(101) surface of α-cristobalite SiO2 with an areal chlorine density of 4.9 nm⁻², reaction BuSH → SBu* + H* (by S-H scission, opening one of the surface's Si-O bonds; BuSH = butanethiol), surface cell area 1.63 nm², p = 10 Pa
functional: transition-state theory on ωB97M-V//r2SCAN+rVV10
remark: r2SCAN+rVV10 missed its lab check on sticking probabilities; a lower path may exist; the product can fall back, so it assumes a further step that takes 1 s; with estimated vibrations
log10 of the net rate per site in s⁻¹ at 150 °C, ignoring competing reactions: -26.1
log10 of the net rate per site in s⁻¹ at 250 °C, ignoring competing reactions: -23.8
log10 of the net rate per site in s⁻¹ at 350 °C, ignoring competing reactions: -22.3
log10 of the net rate per site in s⁻¹ at 450 °C, ignoring competing reactions: -21.2